Computed values

BaLaAgTeS2 (Cmcm) / r2SCAN+rVV10 and r2SCAN / Froehlich coupling parameter of the electron polaron: 2.69 / electron polaron binding energy: 66 meV / hole polaron coupling constant (Froehlich alpha): 2.25 / hole polaron binding energy: 54 meV / hole-polaron mass m_pol: 1.2 m₀ / average LO phonon energy: 24 meV
CsSb(PO4)2 (P-3), for T = 600 K / r²SCAN / median group velocity of heat-carrying phonons along the direction of highest thermal conductivity: 1.8 km/s / median τ of heat-carrying phonons along the κ_max direction: 1.2 ps
BaLa2In2S7 (Pbam), conduction electrons / HSE06 with spin–orbit coupling / Seebeck coefficient (1e+18 cm⁻³ doping, 300 K): -330 μV/K / Seebeck coefficient (1e+19 cm⁻³ doping, 300 K): -148 μV/K / Seebeck coefficient (1e+20 cm⁻³ doping, 300 K): -53 μV/K
Ag2SO4 (disilver sulfate) (I-42m), p-type transport / r2SCAN with spin–orbit coupling / Seebeck coefficient (1e+18 cm⁻³ doping, 600 K): 607 μV/K / Seebeck coefficient (1e+19 cm⁻³ doping, 600 K): 409 μV/K / Seebeck coefficient (1e+20 cm⁻³ doping, 600 K): 219 μV/K / Seebeck coefficient (1e+21 cm⁻³ doping, 600 K): 75 μV/K
Hf2ZrSe6 (C2/m), conduction electrons / r2SCAN with spin–orbit coupling (remark: The undoped crystal's own electrons and holes change the coefficient by 10 μV/K or more up to 10¹⁸ per cm³ at 600 K and up to 10¹⁹ at 900 K, and the second set's often at heavier doping and lower temperature too. Those values hang on the gap, and on giving electrons and holes the same relaxation time. r2SCAN usually makes a gap too narrow. HSE06 gives these bands a gap of 0.77 eV) / Seebeck coefficient (1e+18 cm⁻³ doping, 900 K): -57 μV/K / Seebeck coefficient (1e+19 cm⁻³ doping, 900 K): -259 μV/K / Seebeck coefficient (1e+20 cm⁻³ doping, 900 K): -285 μV/K / Seebeck coefficient (1e+21 cm⁻³ doping, 900 K): -116 μV/K
Sr2CaWN4 (Pmn21) / r²SCAN / refractive index for light polarized along the a axis: 2.162 / refractive index nb (E ∥ b): 2.128 / index of refraction for c-polarized light: 2.166
Cu2HgSnSe2S2 (Fmm2) / r²SCAN / Cu phonon band center: 111 cm-1 / Hg phonon band center: 57 cm-1 / Sn phonon band center: 137 cm-1 / Se phonon band center: 152 cm-1 / S phonon band center: 247 cm-1
Gd5Y3O12 (I212121) / r²SCAN / ΔHf: -3.8 eV atom⁻¹
NiAsSe (P213) / r²SCAN / average on-site force constant of Ni: 141 N/m / average on-site force constant of As: 147 N/m / average on-site force constant of Se: 141 N/m
Ba2FeNbO6 (barium ferroniobate) (P63/mmc), for T = 300 K / r2SCAN+U / lattice thermal conductivity: 3.0 W/m·K / isotopically pure κph: 3.0 W/m·K / κ_lat (grain size 100 nm): 2.4 W/m·K / lattice thermal diffusivity (D_lat): 1.2 mm²/s / volumetric heat capacity at constant volume: 2.48 MJ/(m³ K) / heat-capacity-weighted anharmonic linewidth (% of frequency): 2.9
Sc3IrC4 (Immm) / r²SCAN / pressure derivative of the highest mode frequency: 3.9 cm-1/GPa / Grüneisen constant of the highest-frequency vibration: 0.70 / lowest Grüneisen parameter among modes from 50 cm-1 upward: 0.53 / incompressibility: 195 GPa
scheelite-type samarium orthoarsenate, conduction electrons / r2SCAN with spin–orbit coupling / maximum PF/τ at 300 K: 22 ×10¹⁰ W/(m K² s) / maximum PF/τ at 600 K: 53 ×10¹⁰ W/(m K² s) / maximum PF/τ at 900 K: 74 ×10¹⁰ W/(m K² s)
ordered InSe0.75S0.25 (P63mc), for T = 600 K / r2SCAN+rVV10 / median speed of the phonons responsible for heat conduction along the hardest heat-flow direction: 1.2 km/s / median lifetime of the phonons responsible for heat conduction along the hardest heat-flow direction: 39 ps
m-gallium monotelluride, conduction electrons / r2SCAN with spin–orbit coupling / Seebeck coefficient (1e+18 cm⁻³ doping, 900 K): -657 μV/K / Seebeck coefficient (1e+19 cm⁻³ doping, 900 K): -461 μV/K / Seebeck coefficient (1e+20 cm⁻³ doping, 900 K): -272 μV/K / Seebeck coefficient (1e+21 cm⁻³ doping, 900 K): -126 μV/K
Mg6MnVO8 (P4/mmm), at 600 K / r2SCAN+U / phonon frequency below which 50% of the heat is carried: 100 cm-1 / phonon frequency below which 90% of the heat is carried: 313 cm-1
double perovskite barium indium tantalate, for T = 300 K / r²SCAN / cubic anharmonicity of the forces at classical thermal amplitudes as a percentage of the harmonic term: 15 / % of heat-carrying phonon scattering from 4ph processes: 14 / coherence contribution to lattice thermal conductivity in percent: 6
SrMnOSe (P21/m) / HSE / high-frequency relative permittivity: 4.29 / refr. index: 2.07 / refractive index anisotropy (Δn): 0.173 / below-gap reflectance: 0.122 / clamped-ion polarisability: 11.1 Å³ per formula unit
Ba2Zn2Sb2O (P63/mmc), at 600 K / r2SCAN+rVV10 / frequency at 50% cumulative lattice thermal conductivity for 100 nm grains: 57 cm-1 / frequency at 90% cumulative lattice thermal conductivity for 100 nm grains: 115 cm-1
AgZn2GaO4 (I-42m) / r2SCAN with spin–orbit coupling (remark: The undoped crystal's own electrons and holes change the coefficient by 10 μV/K or more up to 10¹⁹ per cm³ at 600 K and up to 10²⁰ at 900 K, and the second set's often at heavier doping and lower temperature too. Those values, of which some even have their sign reversed, hang on the gap, and on giving electrons and holes the same relaxation time. r2SCAN usually makes a gap too narrow. HSE06 gives these bands a gap of 1.60 eV) / conductivity-to-relaxation-time ratio (undoped, a direction, 300 K): 0.0010 ×10¹⁸ per Ω m s / conductivity-to-relaxation-time ratio (undoped, a direction, 600 K): 0.20 ×10¹⁸ per Ω m s / conductivity-to-relaxation-time ratio (undoped, a direction, 900 K): 1.2 ×10¹⁸ per Ω m s / relaxation-time-normalized electrical conductivity of the undoped crystal parallel to the c axis at 300 K: 0.0011 ×10¹⁸ per Ω m s / relaxation-time-normalized electrical conductivity of the undoped crystal parallel to the c axis at 600 K: 0.20 ×10¹⁸ per Ω m s / relaxation-time-normalized electrical conductivity of the undoped crystal parallel to the c axis at 900 K: 1.3 ×10¹⁸ per Ω m s
CaAlAsO (P63mc) / r²SCAN (remark: signs depend on the cell's orientation) / piezoelectric constant d15: 10.8 pC/N / piezoelectric constant d31: 3.5 pC/N / piezoelectric constant d33: -5.2 pC/N
Y4N2SeS2 (C2/m), at 300 K / r²SCAN / cubic anharmonicity of the forces at classical thermal amplitudes as a percentage of the harmonic term: 15 / % of heat-carrying phonon scattering from 4ph processes: 10 / coherence contribution to lattice thermal conductivity in percent: 2
YZnInSe3 (Cmcm), p-type transport / r2SCAN with spin–orbit coupling / Seebeck coefficient (1e+18 cm⁻³ doping, 600 K): 592 μV/K / Seebeck coefficient (1e+19 cm⁻³ doping, 600 K): 394 μV/K / Seebeck coefficient (1e+20 cm⁻³ doping, 600 K): 202 μV/K / Seebeck coefficient (1e+21 cm⁻³ doping, 600 K): 53 μV/K
Tl3TiF6 (Immm) / r2SCAN+U (remark: has imaginary modes) / maximum imaginary frequency in the phonon spectrum (given as negative): -133 cm-1 / phonon cutoff frequency: 552 cm-1 / highest long-wavelength LO phonon frequency ωLO: 551 cm-1
ZnInGaSe4 (I-4) / r2SCAN+rVV10 and r2SCAN / average LO phonon energy: 28 meV